DFT results

| compound | case | theory | remark | initial-state contribution to the zirconium 3d5/2 chemical shift from zirconium with 4 bonded chlorine neighbours in ZrCl4 vapour [eV] |
|---|---|---|---|---|
| (2×1)-reconstructed Ge(100) surface with one Ge–OH and one Ge–H per dimer, all Ge–OH on the same side of the row | Zr atom (in Cl3Zr; bonded to 3 Cl, and to 2 O of the surface) of the adsorbed product of the step O-H* + ZrCl4 → O-ZrCl3* + HCl, at a coverage of 0.78/nm² | r²SCAN ΔSCF on r²SCAN+rVV10 geometries | not checked against measurements; the product may have lower forms; less sure for a transition metal in a compound | -1.24 |